rev-vdW-DF2 predicts that the SnSSe/HfSe2 heterobilayer (SnSSe on top, ordered S-Sn-Se from the bottom) under interlayer sliding from AbC AcB to AbC BaC stacking (registry given bottom first, anions in caps, strained to a shared lattice constant a) (remark: not checked against measurements; rough, as the gap is nearly or fully closed; sensitive to the choice of valence shells) has an interlayer binding energy per area in AbC AcB stacking of 18.04 meV/Å^2, a sliding barrier out of AbC AcB stacking of 19.98 meV per unit cell, an area-normalised sliding barrier from the AbC AcB stacking of 1.645 meV/Å^2, a sliding barrier out of AbC BaC stacking of 11.74 meV per unit cell and a peak interlayer shear stress out of AbC AcB stacking of 367 MPa. HSE06 predicts that the W_Hf-H_i complex in ordered Hf0.5Zr0.5O2 [Pc] (spin magnetic moments of 2 and 1 μB in charge states +1 and 0, respectively, metastable in charge state 0) (remark: such energies were too low in their lab check) has a Franck-Condon photoionization energy for electron release from charge 0 of 1.83 eV. PBEsol gives O at a vacancy of Pt near Pt on Al's site in PtAl [P2_13] (remark: not checked against measurements) a formation energy relative to that of off-center O on Al's site of -1.17 eV. PBE0-D3(BJ)/SMD//B3LYP-D4 with no outer waters and a literature proton hydration energy predicts that the aqueous half-reaction [Ru(NH3)4(H2O)2]⁴⁺ + e⁻ ⇌ [Ru(NH3)4(H2O)2]³⁺ (remark: the same calculation in ωB97M-V/SMD missed its lab check; the method's mean absolute error on like measurements is 0.38 V) has a standard half-cell reduction potential versus SHE of 2.59 V.